Simulation summary

| Compound | Space group | Case | Theory | Result |
|---|---|---|---|---|
| Na3ClI2 | P-3m1 | +3% biaxial strain in the (0001) plane, other dimensions held | DFT (PBE) | avg. NN distance rNN 3.155 Å; d_min(I–first shell) 3.266 Å; distance from iodine to the furthest atom in its first coordination sphere 3.268 Å |
| 4H-Ge | P63/mmc | +4.5% biaxial strain in the (0001) plane, other dimensions held | DFT (PBEsol) | avg. NN distance rNN 2.495 Å; d_min(Ge–first shell) 2.479 Å; distance from germanium to the furthest atom in its first coordination sphere 2.538 Å |
| ZrO2 | C2/m | same cell size and shape as TiO2 | r2SCAN meta-GGA | avg. NN distance rNN 1.907 Å; mean first-shell distance at the Zr site 1.983 Å |
| V2N | R-3m | on the lattice of Mo2N | r2SCAN meta-GGA | avg. NN distance rNN 2.051 Å; mean distance between the vanadium site and the 3 closest atoms 2.051 Å |